DFT results

Formula & Symmetry & Functional & Result \\
\hline
Ga3AuAg4 & I4/mmm & DFT-r2SCAN & mean Bader basin volume (Ag) 17.1 Å³; mean Bader basin volume (Au) 20.9 Å³; mean Bader basin volume (Ga) 15.5 Å³ \\
Cr4AlCoS8 & F-43m & DFT-r2SCAN & mean Bader basin volume (Co) 13.8 Å³; mean Bader basin volume (Al) 5.5 Å³; mean Bader basin volume (Cr) 9.6 Å³; mean Bader basin volume (S) 23.5 Å³ \\
CoMnScC2 & I-4m2 & DFT-r2SCAN & mean Bader basin volume (Sc) 10.4 Å³; mean Bader basin volume (Mn) 9.1 Å³; mean Bader basin volume (Co) 9.6 Å³; mean Bader basin volume (C) 11.2 Å³ \\
ScVB3 & Cmcm & DFT-r2SCAN & mean Bader basin volume (Sc) 8.7 Å³; mean Bader basin volume (V) 9.8 Å³; mean Bader basin volume (B) 9.8 Å³ \\
Zn2NbHf2 & C2/m & DFT-r2SCAN & mean Bader basin volume (Hf) 17.0 Å³; mean Bader basin volume (Nb) 20.4 Å³; mean Bader basin volume (Zn) 17.8 Å³ \\
platinum tetrafluoride (PtF4) & P2/c & r2SCAN+rVV10 & mean Bader basin volume (Pt) 12.6 Å³; mean Bader basin volume (F) 13.5 Å³ \\
TiNaSi2O6 & P-1 & r2SCAN+U & mean Bader basin volume (Na) 8.0 Å³; mean Bader basin volume (Ti) 8.1 Å³; mean Bader basin volume (Si) 2.8 Å³; mean Bader basin volume (O) 14.8 Å³ \\
Al5Y4Sr & P4/mmm & DFT-r2SCAN & mean Bader basin volume (Sr) 20.7 Å³; mean Bader basin volume (Y) 17.8 Å³; mean Bader basin volume (Al) 30.9 Å³ \\
CuZrGe & Pnma & DFT-r2SCAN & mean Bader basin volume (Zr) 14.8 Å³; mean Bader basin volume (Cu) 14.1 Å³; mean Bader basin volume (Ge) 19.4 Å³ \\
TiCsP2O7 & P21/c & r2SCAN+U & mean Bader basin volume (Cs) 34.4 Å³; mean Bader basin volume (Ti) 8.3 Å³; mean Bader basin volume (P) 2.8 Å³; mean Bader basin volume (O) 15.9 Å³ \\
Ta4FeSi3 & I4/mcm & DFT-r2SCAN & mean Bader basin volume (Ta) 14.7 Å³; mean Bader basin volume (Fe) 12.0 Å³; mean Bader basin volume (Si) 16.2 Å³ \\
CuC10N2H6I4Cl2 & P-1 & r2SCAN+rVV10 & mean Bader basin volume (Cu) 11.9 Å³; mean Bader basin volume (C) 10.4 Å³; mean Bader basin volume (N) 11.8 Å³; mean Bader basin volume (H) 6.1 Å³; mean Bader basin volume (I) 43.5 Å³; mean Bader basin volume (Cl) 33.2 Å³ \\
AgBa4 & Pm-3m & DFT-r2SCAN & mean Bader basin volume (Ba) 60.2 Å³; mean Bader basin volume (Ag) 55.0 Å³ \\
BaAg2SiTe2Se2 & C2 & r2SCAN+rVV10 & mean Bader basin volume (Ag) 22.9 Å³; mean Bader basin volume (Ba) 28.1 Å³; mean Bader basin volume (Si) 11.5 Å³; mean Bader basin volume (Te) 38.5 Å³; mean Bader basin volume (Se) 32.7 Å³ \\
Ti6GaC3 & P21/m & DFT-r2SCAN & mean Bader basin volume (Ti) 11.0 Å³; mean Bader basin volume (Ga) 23.9 Å³; mean Bader basin volume (C) 13.9 Å³ \\
In2CoLa6C & R-3 & DFT-r2SCAN & mean Bader basin volume (La) 26.7 Å³; mean Bader basin volume (Co) 22.5 Å³; mean Bader basin volume (In) 48.5 Å³; mean Bader basin volume (C) 17.5 Å³ \\
Al2Zn9Ba & I41/amd & DFT-r2SCAN & mean Bader basin volume (Ba) 24.4 Å³; mean Bader basin volume (Zn) 17.1 Å³; mean Bader basin volume (Al) 12.9 Å³ \\
NbCuF6 & P-31c & DFT-r2SCAN & mean Bader basin volume (Cu) 11.2 Å³; mean Bader basin volume (Nb) 8.9 Å³; mean Bader basin volume (F) 14.6 Å³ \\
NaCs2PO4 & P21/m & DFT-r2SCAN & mean Bader basin volume (Cs) 32.5 Å³; mean Bader basin volume (Na) 8.4 Å³; mean Bader basin volume (P) 2.9 Å³; mean Bader basin volume (O) 17.1 Å³ \\
PrPO4 & P21/c & DFT-r2SCAN & mean Bader basin volume (Pr) 16.4 Å³; mean Bader basin volume (P) 2.7 Å³; mean Bader basin volume (O) 14.0 Å³ \\
NiTeS & P3m1 & r2SCAN+rVV10 & mean Bader basin volume (Ni) 11.0 Å³; mean Bader basin volume (Te) 24.5 Å³; mean Bader basin volume (S) 20.2 Å³ \\
RbAgSe4 & P212121 & r2SCAN+rVV10 & mean Bader basin volume (Rb) 27.3 Å³; mean Bader basin volume (Ag) 22.1 Å³; mean Bader basin volume (Se) 30.0 Å³ \\
Cr3W(PO4)6 & P1 & r2SCAN+U & mean Bader basin volume (Cr) 6.7 Å³; mean Bader basin volume (W) 8.4 Å³; mean Bader basin volume (P) 2.8 Å³; mean Bader basin volume (O) 15.4 Å³ \\
AgPd2Ti & P4/mmm & DFT-r2SCAN & mean Bader basin volume (Ti) 9.7 Å³; mean Bader basin volume (Pd) 18.3 Å³; mean Bader basin volume (Ag) 16.4 Å³ \\